Relaxed structures from a DFT study of octafluorocyclobutane adsorbed on GaN(0001), with NH2 on three in four of the top Ga atoms and NH3 on the rest

They can include metastable forms and reference structures, such as a clean host or a free molecule. Learned potentials proposed many of the starting structures, and made any amorphous part.

A slab (C4F8Ga48H36N60), relaxed in r2SCAN+rVV10 with the first 57 atoms held:
156
Lattice="11.0056 0 0 -5.5028 9.5311 0 0 0 33" pbc="T T F"
H 1.828 0.011 5
H -0.904 1.588 5
H 1.828 3.165 5
H 7.331 3.188 5
H 4.598 4.766 5
H 7.33 6.342 5
H 1.827 6.365 5
H -0.904 7.942 5
H 1.828 9.52 5
N 7.339 0.003 6.02
N 4.586 1.588 5.954
N 10.085 1.588 6.02
N 1.836 3.18 6.02
N 7.339 3.174 6.02
N -0.917 4.766 5.954
N 4.582 4.766 6.02
N -3.667 6.357 6.02
N 1.836 6.351 6.02
N -0.921 7.942 6.02
N 4.586 7.943 5.954
N -3.667 9.528 6.02
Ga 3.708 0.068 6.603
Ga 0.917 1.588 6.64
Ga 6.341 1.589 6.604
Ga 3.708 3.109 6.603
Ga -1.795 3.245 6.604
Ga 0.839 4.766 6.603
Ga 6.42 4.766 6.64
Ga -1.795 6.286 6.603
Ga 3.708 6.422 6.603
Ga 0.917 7.943 6.64
Ga 6.342 7.943 6.603
Ga 3.708 9.463 6.604
N 3.668 0 8.56
N 9.171 0 8.56
N 0.917 1.589 8.56
N 6.42 1.589 8.56
N -1.834 3.177 8.56
N 3.668 3.177 8.56
N 0.917 4.766 8.56
N 6.42 4.766 8.56
N -1.834 6.354 8.56
N 3.668 6.354 8.56
N -4.586 7.943 8.56
N 0.917 7.943 8.56
Ga 1.834 0 9.198
Ga 7.337 0 9.198
Ga -0.917 1.589 9.198
Ga 4.586 1.589 9.198
Ga 1.834 3.177 9.198
Ga 7.337 3.177 9.198
Ga -0.917 4.766 9.198
Ga 4.586 4.766 9.198
Ga -3.668 6.354 9.198
Ga 1.834 6.354 9.198
Ga -0.917 7.943 9.198
Ga 4.586 7.943 9.198
N 1.836 0.003 11.144
N -0.912 1.586 11.137
N 4.586 1.587 11.146
N 1.831 3.172 11.136
N 7.337 3.183 11.138
N -0.919 4.766 11.146
N 4.593 4.764 11.136
N 1.832 6.36 11.136
N 7.334 6.354 11.144
N -0.916 7.94 11.144
N 4.588 7.944 11.146
N 1.829 9.528 11.137
Ga 9.165 0.005 11.781
Ga 0.917 1.588 11.804
Ga 6.427 1.593 11.782
Ga 3.665 3.182 11.777
Ga 9.171 3.168 11.782
Ga 0.923 4.766 11.777
Ga 6.421 4.766 11.804
Ga 3.667 6.348 11.775
Ga -1.839 6.356 11.792
Ga -4.58 7.946 11.791
Ga 0.916 7.944 11.802
Ga -1.833 9.526 11.792
N 9.157 0.005 13.722
N 0.918 1.587 13.744
N 6.432 1.599 13.723
N 3.663 3.185 13.715
N 9.175 3.16 13.724
N 0.927 4.767 13.715
N 6.422 4.767 13.743
N -1.844 6.349 13.746
N 3.666 6.345 13.713
N 0.915 7.945 13.74
N -4.582 7.954 13.744
N -1.825 9.524 13.746
Ga 4.592 1.602 14.286
Ga -0.908 4.753 14.287
Ga 4.572 7.941 14.281
Ga 1.845 0.014 14.405
Ga 7.324 0.003 14.397
Ga 10.094 1.574 14.4
Ga 1.833 3.179 14.394
Ga 7.346 3.187 14.399
Ga 4.585 4.762 14.394
Ga 1.839 6.358 14.387
Ga 7.32 6.355 14.405
Ga -0.91 7.927 14.405
N 7.18 0.065 16.31
N 1.987 0.161 16.308
N 10.104 1.408 16.314
N 4.644 1.694 16.278
N 1.734 3.193 16.307
N 7.476 3.271 16.313
N -0.863 4.65 16.277
N 4.618 4.665 16.305
N 1.886 6.412 16.303
N 7.118 6.4 16.308
N -0.848 7.725 16.306
N 4.467 7.931 16.27
H 4.691 2.699 16.539
H -0.018 4.108 16.544
H 3.579 7.469 16.536
H 5.484 1.179 16.591
H 1.839 2.214 16.585
H -1.731 4.177 16.583
H 5.406 5.25 16.592
H 1.842 5.457 16.648
H 0.973 6.797 16.565
H 5.255 7.393 16.641
H 4.492 8.914 16.589
H 8.042 0.423 16.711
H 3.785 1.282 16.651
H -0.069 1.861 16.682
H 9.347 1.959 16.708
H 7.373 2.337 16.701
H 2.556 3.636 16.709
H 6.667 3.765 16.679
H 3.815 5.143 16.705
H -0.794 5.595 16.661
H -3.65 7.298 16.711
H -1.741 7.466 16.707
H 1.631 8.646 16.669
H -2.848 9.041 16.703
H 1.121 0.08 16.828
H 7.611 5.681 16.826
H -0.48 8.509 16.834
F 0.715 5.351 18.927
F 3.056 7.836 18.985
F 2.89 5.154 19.151
F 0.879 8.007 19.188
C 1.795 5.796 19.572
C 1.975 7.359 19.601
C 1.663 5.794 21.139
C 2.084 7.307 21.169
F 0.399 5.611 21.541
F 3.342 7.476 21.593
F 2.477 4.958 21.783
F 1.261 8.12 21.83

A slab (C4F8Ga48H36N60), relaxed in r2SCAN+rVV10 with the first 57 atoms held:
156
Lattice="11.0056 0 0 -5.5028 9.5311 0 0 0 33" pbc="T T F"
H 1.828 0.011 5
H -0.904 1.588 5
H 1.828 3.165 5
H 7.331 3.188 5
H 4.598 4.766 5
H 7.33 6.342 5
H 1.827 6.365 5
H -0.904 7.942 5
H 1.828 9.52 5
N 7.339 0.003 6.02
N 4.586 1.588 5.954
N 10.085 1.588 6.02
N 1.836 3.18 6.02
N 7.339 3.174 6.02
N -0.917 4.766 5.954
N 4.582 4.766 6.02
N -3.667 6.357 6.02
N 1.836 6.351 6.02
N -0.921 7.942 6.02
N 4.586 7.943 5.954
N -3.667 9.528 6.02
Ga 3.708 0.068 6.603
Ga 0.917 1.588 6.64
Ga 6.341 1.589 6.604
Ga 3.708 3.109 6.603
Ga -1.795 3.245 6.604
Ga 0.839 4.766 6.603
Ga 6.42 4.766 6.64
Ga -1.795 6.286 6.603
Ga 3.708 6.422 6.603
Ga 0.917 7.943 6.64
Ga 6.342 7.943 6.603
Ga 3.708 9.463 6.604
N 3.668 0 8.56
N 9.171 0 8.56
N 0.917 1.589 8.56
N 6.42 1.589 8.56
N -1.834 3.177 8.56
N 3.668 3.177 8.56
N 0.917 4.766 8.56
N 6.42 4.766 8.56
N -1.834 6.354 8.56
N 3.668 6.354 8.56
N -4.586 7.943 8.56
N 0.917 7.943 8.56
Ga 1.834 0 9.198
Ga 7.337 0 9.198
Ga -0.917 1.589 9.198
Ga 4.586 1.589 9.198
Ga 1.834 3.177 9.198
Ga 7.337 3.177 9.198
Ga -0.917 4.766 9.198
Ga 4.586 4.766 9.198
Ga -3.668 6.354 9.198
Ga 1.834 6.354 9.198
Ga -0.917 7.943 9.198
Ga 4.586 7.943 9.198
N 1.836 0.004 11.144
N -0.912 1.586 11.137
N 4.586 1.586 11.146
N 1.83 3.172 11.136
N 7.338 3.183 11.137
N -0.919 4.766 11.147
N 4.592 4.765 11.136
N 1.832 6.36 11.136
N 7.334 6.354 11.144
N -0.915 7.94 11.145
N 4.588 7.944 11.146
N 1.829 9.528 11.137
Ga 9.165 0.005 11.781
Ga 0.917 1.588 11.804
Ga 6.427 1.593 11.78
Ga 3.664 3.182 11.776
Ga 9.172 3.169 11.783
Ga 0.923 4.767 11.778
Ga 6.422 4.766 11.803
Ga 3.666 6.349 11.776
Ga -1.839 6.356 11.793
Ga -4.581 7.947 11.791
Ga 0.917 7.943 11.803
Ga -1.833 9.526 11.791
N 9.156 0.005 13.722
N 0.917 1.586 13.743
N 6.431 1.601 13.72
N 3.662 3.184 13.712
N 9.176 3.161 13.724
N 0.928 4.769 13.717
N 6.423 4.767 13.741
N -1.845 6.35 13.747
N 3.666 6.345 13.714
N 0.916 7.944 13.743
N -4.583 7.954 13.744
N -1.825 9.524 13.745
Ga 4.592 1.603 14.285
Ga -0.908 4.753 14.288
Ga 4.572 7.942 14.283
Ga 1.845 0.014 14.405
Ga 7.323 0.005 14.394
Ga 10.093 1.575 14.4
Ga 1.832 3.179 14.393
Ga 7.346 3.188 14.398
Ga 4.587 4.761 14.389
Ga 1.84 6.357 14.394
Ga 7.319 6.356 14.406
Ga -0.909 7.927 14.406
N 7.17 0.073 16.305
N 1.986 0.161 16.308
N 10.102 1.409 16.314
N 4.641 1.696 16.276
N 1.728 3.191 16.305
N 7.475 3.277 16.313
N -0.856 4.655 16.281
N 4.615 4.659 16.299
N 1.899 6.418 16.312
N 7.115 6.4 16.309
N -0.849 7.726 16.308
N 4.467 7.938 16.272
H 4.686 2.702 16.535
H -0.011 4.109 16.541
H 3.577 7.476 16.536
H 5.481 1.182 16.587
H 3.782 1.283 16.647
H 1.836 2.212 16.584
H -1.724 4.186 16.59
H 5.397 5.25 16.592
H 0.996 6.817 16.584
H 5.252 7.4 16.647
H 4.491 8.922 16.589
H 8.031 0.434 16.709
H -0.072 1.862 16.683
H 9.344 1.962 16.707
H 7.372 2.343 16.702
H 2.546 3.637 16.71
H 6.664 3.77 16.676
H 3.806 5.136 16.686
H 1.846 5.47 16.676
H -0.782 5.602 16.66
H -3.655 7.298 16.713
H -1.743 7.464 16.705
H 1.624 8.657 16.668
H -2.85 9.04 16.703
H 1.119 0.082 16.828
H 7.606 5.68 16.828
H -0.491 8.516 16.834
F 2.719 8.341 18.929
F 2.512 4.942 19.018
F 4.308 6.204 19.082
F 0.945 7.114 19.335
C 3.086 5.998 19.593
C 2.233 7.319 19.633
C 3.097 5.971 21.165
C 2.481 7.415 21.183
F 3.39 8.348 21.491
F 2.253 5.055 21.657
F 4.295 5.845 21.733
F 1.391 7.568 21.934

A slab (C4F8Ga48H36N60), relaxed in r2SCAN+rVV10 with the first 57 atoms held:
156
Lattice="11.0056 0 0 -5.5028 9.5311 0 0 0 33" pbc="T T F"
H 1.828 0.011 5
H -0.904 1.588 5
H 1.828 3.165 5
H 7.331 3.188 5
H 4.598 4.766 5
H 7.33 6.342 5
H 1.827 6.365 5
H -0.904 7.942 5
H 1.828 9.52 5
N 7.339 0.003 6.02
N 4.586 1.588 5.954
N 10.085 1.588 6.02
N 1.836 3.18 6.02
N 7.339 3.174 6.02
N -0.917 4.766 5.954
N 4.582 4.766 6.02
N -3.667 6.357 6.02
N 1.836 6.351 6.02
N -0.921 7.942 6.02
N 4.586 7.943 5.954
N -3.667 9.528 6.02
Ga 3.708 0.068 6.603
Ga 0.917 1.588 6.64
Ga 6.341 1.589 6.604
Ga 3.708 3.109 6.603
Ga -1.795 3.245 6.604
Ga 0.839 4.766 6.603
Ga 6.42 4.766 6.64
Ga -1.795 6.286 6.603
Ga 3.708 6.422 6.603
Ga 0.917 7.943 6.64
Ga 6.342 7.943 6.603
Ga 3.708 9.463 6.604
N 3.668 0 8.56
N 9.171 0 8.56
N 0.917 1.589 8.56
N 6.42 1.589 8.56
N -1.834 3.177 8.56
N 3.668 3.177 8.56
N 0.917 4.766 8.56
N 6.42 4.766 8.56
N -1.834 6.354 8.56
N 3.668 6.354 8.56
N -4.586 7.943 8.56
N 0.917 7.943 8.56
Ga 1.834 0 9.198
Ga 7.337 0 9.198
Ga -0.917 1.589 9.198
Ga 4.586 1.589 9.198
Ga 1.834 3.177 9.198
Ga 7.337 3.177 9.198
Ga -0.917 4.766 9.198
Ga 4.586 4.766 9.198
Ga -3.668 6.354 9.198
Ga 1.834 6.354 9.198
Ga -0.917 7.943 9.198
Ga 4.586 7.943 9.198
N 1.835 0.003 11.144
N -0.912 1.586 11.138
N 4.586 1.587 11.146
N 1.83 3.172 11.136
N 7.337 3.184 11.137
N -0.919 4.767 11.146
N 4.592 4.765 11.136
N 1.832 6.36 11.136
N 7.334 6.355 11.145
N -0.915 7.94 11.144
N 4.587 7.944 11.146
N 1.829 9.529 11.138
Ga 9.165 0.005 11.782
Ga 0.917 1.588 11.804
Ga 6.427 1.593 11.78
Ga 3.664 3.183 11.776
Ga 9.172 3.169 11.782
Ga 0.923 4.767 11.777
Ga 6.421 4.766 11.803
Ga 3.667 6.349 11.777
Ga -1.84 6.356 11.792
Ga -4.582 7.947 11.792
Ga 0.916 7.944 11.803
Ga -1.833 9.525 11.791
N 9.155 0.006 13.724
N 0.917 1.587 13.744
N 6.431 1.602 13.722
N 3.662 3.187 13.713
N 9.175 3.162 13.723
N 0.927 4.768 13.714
N 6.422 4.768 13.742
N 3.665 6.346 13.715
N -1.845 6.35 13.746
N 0.915 7.944 13.742
N -4.585 7.955 13.747
N -1.825 9.524 13.745
Ga 4.59 1.603 14.281
Ga -0.908 4.754 14.286
Ga 4.57 7.942 14.288
Ga 1.845 0.015 14.406
Ga 7.321 0.005 14.394
Ga 10.093 1.576 14.4
Ga 1.832 3.18 14.393
Ga 7.347 3.19 14.398
Ga 4.585 4.763 14.393
Ga 1.837 6.355 14.391
Ga 7.319 6.356 14.406
Ga -0.91 7.927 14.406
N 7.193 0.066 16.313
N 1.991 0.164 16.309
N 10.108 1.413 16.313
N 4.646 1.698 16.269
N 1.736 3.196 16.305
N 7.484 3.28 16.309
N -0.85 4.661 16.277
N 4.623 4.665 16.306
N 1.907 6.431 16.303
N 7.12 6.403 16.309
N -0.843 7.73 16.308
N 4.467 7.935 16.281
H 4.693 2.702 16.534
H -0.004 4.118 16.539
H 3.575 7.47 16.543
H 5.486 1.186 16.58
H 3.791 1.283 16.649
H 1.847 2.218 16.586
H -1.717 4.193 16.59
H 5.415 5.248 16.587
H -0.776 5.611 16.649
H 1.007 6.823 16.591
H 5.256 7.396 16.648
H 4.495 8.919 16.597
H 8.069 0.434 16.678
H -0.06 1.857 16.678
H 9.358 1.969 16.715
H 7.398 2.346 16.701
H 2.558 3.644 16.699
H 6.67 3.761 16.683
H 3.825 5.152 16.703
H 1.888 5.495 16.698
H -3.646 7.302 16.708
H -1.735 7.483 16.716
H 1.683 8.638 16.651
H -2.84 9.049 16.705
H 1.126 0.082 16.833
H 7.616 5.685 16.825
H -0.465 8.514 16.828
F 6.391 1.878 18.946
F 5.136 0.086 19.109
F 1.86 8.131 19.05
F 8.604 0.4 19.219
C 6.223 0.717 19.578
C 1.988 9.319 19.641
C 6.231 0.824 21.147
C 1.873 9.281 21.21
F 6.629 2.027 21.575
F 5.091 0.476 21.745
F 1.442 8.098 21.663
F 8.471 0.125 21.869
